Simulation summary

AuMnO2 in C2/m, on the lattice of AgMnO2
functional: PBEsol+SOC
density of states within about 0.2 eV of the Fermi energy: 0.154 states/eV per atom
largest atomic spin magnetic moment: 3.601 μ_B
maximum absolute local orbital moment: 0.006 μ_B

SrCaZr2O6 in Imm2
functional: rigid-ion Morse (force field)
V/N: 13.6 Å3/atom